K2NaAlAs2 [Ibam] by DFT (r2SCAN) → r2SCAN-BTE phonon thermal conductivity at 300 K, maximised over all directions 3.20 W/(m·K)